{"compound": "CaGa7MgSr", "space_group": "P-4m2, tetragonal", "method": "PBEsol", "remark": "doubtful", "DOS within ~0.4 eV of E_F [states/eV per atom]": 0.250}
{"compound": "C12H12Br4CuN2", "space_group": "P-1, triclinic", "system": "-0.8% equibiaxial strain in (100)", "method": "LDA", "remark": "doubtful: a missing or small moment may come from starting with too little spin, or none", "DOS within ~0.4 eV of E_F [states/eV per atom]": 0.097}
{"compound": "MnNi2Sb", "space_group": "P4/mmm, tetragonal", "system": "cell parameters taken from MnNi2As", "method": "PBEsol", "remark": "doubtful: it relaxed to a cell whose proportions differ from the given one's by over 8%", "DOS within ~0.4 eV of E_F [states/eV per atom]": 0.587, "highest spin moment of any atom [μ_B]": 2.539}
{"compound": "Mn8MoW3", "space_group": "P3m1, trigonal", "method": "LDA", "DOS within ~0.4 eV of E_F [states/eV per atom]": 1.272}
{"compound": "V4Se7S", "space_group": "P3m1", "system": "no spin", "method": "rSCAN", "DOS within ~0.4 eV of E_F [states/eV per atom]": 0.644}
{"compound": "Al2AuCo2IrMn2", "space_group": "Imma, orthorhombic", "method": "PBEsol", "DOS within ~0.4 eV of E_F [states/eV per atom]": 0.492, "spin polarisation of the electronic states near the Fermi level [%]": 21.70, "highest spin moment of any atom [μ_B]": 3.291}
{"compound": "Cu6LuS8", "space_group": "Fm-3m, cubic", "method": "r2SCAN", "DOS within ~0.4 eV of E_F [states/eV per atom]": 0.351, "shear modulus (VRH average) [GPa]": 16.95, "VRH Young's modulus [GPa]": 47.11, "elastic constant C11 [GPa]": 98.71, "elastic constant C12 [GPa]": 57.19, "elastic constant C44 [GPa]": 14.80}
{"compound": "Al6BiGa2P6Sb", "space_group": "Cm, monoclinic", "system": "at 1 GPa", "method": "TM", "remark": "doubtful: the average over energy may be far from the value at the Fermi level itself, and can even change the other way", "DOS within ~0.4 eV of E_F [states/eV per atom]": 0.103}
{"compound": "HfN6Sc5", "space_group": "C2/m, monoclinic", "system": "-0.5% [100] uniaxial strain", "method": "PBEsol", "DOS within ~0.4 eV of E_F [states/eV per atom]": 0.121, "energy relative to the unstrained structure [meV atom⁻¹]": 0.397, "applied uniaxial stress (σ > 0 for tension) [GPa]": -2.092}
{"compound": "V3Mn2ReCo3Pt3", "space_group": "P-1", "system": "-1.5% biaxial strain in the (100) plane", "method": "PBEsol", "remark": "doubtful", "DOS within ~0.4 eV of E_F [states/eV per atom]": 0.810, "spin polarisation of the electronic states near the Fermi level [%]": -0.94, "highest spin moment of any atom [μ_B]": 2.046, "energy relative to the unstrained structure [meV atom⁻¹]": 9.555, "average in-plane stress (tensile positive) [GPa]": -8.514}
{"compound": "CN2Ti2W", "space_group": "I4mm, tetragonal", "system": "at 8 GPa", "method": "BLYP", "DOS within ~0.4 eV of E_F [states/eV per atom]": 0.404}
{"compound": "La2NiSb", "space_group": "Pnma, orthorhombic", "system": "+2% strain along the [001] axis, no transverse cell relaxation", "method": "HSE06", "DOS within ~0.4 eV of E_F [states/eV per atom]": 0.627, "energy relative to the unstrained structure [meV atom⁻¹]": 2.514, "applied uniaxial stress (σ > 0 for tension) [GPa]": 1.410}
{"compound": "GeNi3S2", "space_group": "P63/mmc, hexagonal", "method": "BEEF-vdW", "DOS within ~0.4 eV of E_F [states/eV per atom]": 0.888}
{"compound": "Nb6V7", "space_group": "R-3m, rhombohedral", "method": "PBEsol", "DOS within ~0.4 eV of E_F [states/eV per atom]": 1.092}
{"compound": "WMo2O8", "space_group": "P-3m1", "system": "+1% biaxial strain in the (001) plane", "method": "r²SCAN-L", "DOS within ~0.4 eV of E_F [states/eV per atom]": 0.298}
{"compound": "Ge4Ti3Zr2", "space_group": "P21/c, monoclinic", "system": "at 8 GPa", "method": "LDA", "DOS within ~0.4 eV of E_F [states/eV per atom]": 0.599}
{"compound": "Ge5S4Se6", "space_group": "P3m1, trigonal", "method": "rev-vdW-DF2", "DOS within ~0.4 eV of E_F [states/eV per atom]": 0.287}
{"compound": "TiAlO3", "space_group": "Pnma", "method": "r2SCAN", "DOS within ~0.4 eV of E_F [states/eV per atom]": 0.225, "spin polarisation of the electronic states near the Fermi level [%]": 99.93, "highest spin moment of any atom [μ_B]": 0.923}
{"compound": "Fe2Mn5Ni7", "space_group": "P4/mmm, tetragonal", "method": "HSE06", "DOS within ~0.4 eV of E_F [states/eV per atom]": 0.166, "spin polarisation of the electronic states near the Fermi level [%]": 39.36, "highest spin moment of any atom [μ_B]": 4.004}
{"compound": "In2Pt3", "space_group": "P63/mmc, hexagonal", "system": "[0001], [11-20] shear strain component = +1.8%", "method": "PBEsol", "DOS within ~0.4 eV of E_F [states/eV per atom]": 0.214, "energy relative to the unstrained structure [meV atom⁻¹]": 0.832, "shear stress [GPa]": 0.798}
{"compound": "Ba4GaSn8TlZn6", "space_group": "I-42m, tetragonal", "method": "SOGGA", "DOS within ~0.4 eV of E_F [states/eV per atom]": 0.292}
{"compound": "Al5Cu6Ta", "space_group": "Cmmm, orthorhombic", "method": "SCAN+rVV10", "DOS within ~0.4 eV of E_F [states/eV per atom]": 0.368}
{"compound": "CrN4TiV2", "space_group": "Imma, orthorhombic", "system": "Imma atomic arrangement with 62% mixed pairs", "method": "SOGGA", "remark": "doubtful", "DOS within ~0.4 eV of E_F [states/eV per atom]": 0.620, "spin polarisation of the electronic states near the Fermi level [%]": -10.84, "highest spin moment of any atom [μ_B]": 2.070}
{"compound": "Hf3NbSe8", "space_group": "P-6m2, hexagonal", "system": "cell parameters taken from Mo3NbSe8", "method": "HSE06+D3(BJ)", "DOS within ~0.4 eV of E_F [states/eV per atom]": 0.222}
{"compound": "Cu3Mo4O12", "space_group": "Im-3, cubic", "method": "HSE06", "DOS within ~0.4 eV of E_F [states/eV per atom]": 0.219}
{"compound": "CP2S3Y6", "space_group": "C2/m, monoclinic", "method": "vdW-DF-C09", "DOS within ~0.4 eV of E_F [states/eV per atom]": 0.258}
{"compound": "C6Ta3Ti2W", "space_group": "P-3m1, trigonal", "system": "+1% strain along the [11-20] axis, no transverse cell relaxation", "method": "optB88-vdW", "DOS within ~0.4 eV of E_F [states/eV per atom]": 0.338}
{"compound": "C4N5S3", "space_group": "P-1, triclinic", "system": "+2% equibiaxial strain in (100)", "method": "LDA", "DOS within ~0.4 eV of E_F [states/eV per atom]": 0.180}
{"compound": "BaTiRuO6", "space_group": "P-31m", "system": "at 4.5 GPa", "method": "PBEsol", "DOS within ~0.4 eV of E_F [states/eV per atom]": 0.698}
{"compound": "Zr2TiCo3Cu6", "space_group": "Fmmm", "system": "-0.8% biaxial strain in the (001) plane", "method": "r2SCAN", "DOS within ~0.4 eV of E_F [states/eV per atom]": 0.382, "energy relative to the unstrained structure [meV atom⁻¹]": 0.885, "average in-plane stress (tensile positive) [GPa]": -1.334}
{"compound": "Ga2HfZr", "space_group": "C2, monoclinic", "system": "-4.5% (100) biaxial strain, out-of-plane dimension fixed", "method": "r2SCAN", "DOS within ~0.4 eV of E_F [states/eV per atom]": 0.509, "energy relative to the unstrained structure [meV atom⁻¹]": 82.62, "average in-plane stress (tensile positive) [GPa]": -17.04}
{"compound": "La2MnPt3As4", "space_group": "P-4m2", "system": "spins ferromagnetic", "method": "HSE06", "DOS within ~0.4 eV of E_F [states/eV per atom]": 0.245, "spin polarisation of the electronic states near the Fermi level [%]": 5.47, "highest spin moment of any atom [μ_B]": 4.289}